Cs1 F4 Ir1 (No. 127) by r2SCAN+rVV10 => volume 16.4 Å³ per atom